tetragonal lithium gallate (LiGaO₂) (I-42d, tetragonal), ion: H, by: interstitial, directions: 3 by a learned potential (on structures that it relaxed and DFT didn't) => MLFF-predicted migration energy Em for 3D diffusion of H_i 0.46 eV
α-Ga2O3 (R-3c), ion: H, by: interstitial, directions: 3 by a learned potential (on structures that it relaxed and DFT didn't) => MLFF-predicted migration energy Em for 3D diffusion of H_i 0.84 eV
cubic K₂DyReO₆ (Fm-3m, cubic), ion: H, by: interstitial, directions: 3 by a learned potential (on structures that it relaxed and DFT didn't) => MLFF-predicted migration energy Em for 3D diffusion of H_i 0.73 eV
SrTcO3 (Pnma), ion: H, by: interstitial, directions: 3 by a learned potential (on structures that it relaxed and DFT didn't) => MLFF-predicted migration energy Em for 3D diffusion of H_i 0.49 eV
dysprosium aluminate perovskite, ion: H, by: interstitial, directions: 3 by a learned potential (on structures that it relaxed and DFT didn't) => MLFF-predicted migration energy Em for 3D diffusion of H_i 0.64 eV
calcite-type ScBO3 (R-3c), ion: H, by: interstitial, directions: 3 by a learned potential (on structures that it relaxed and DFT didn't) => MLFF-predicted migration energy Em for 3D diffusion of H_i 1.220 eV
tetragonal iron fluorosulfate (Fe(SO₄)F) (P4/n, tetragonal), ion: H, by: interstitial, directions: 3 by a learned potential (on structures that it relaxed and DFT didn't) => MLFF-predicted migration energy Em for 3D diffusion of H_i 0.64 eV
double perovskite lanthanum magnesium titanate, ion: H, by: interstitial, directions: 3 by a learned potential (on structures that it relaxed and DFT didn't) => MLFF-predicted migration energy Em for 3D diffusion of H_i 0.56 eV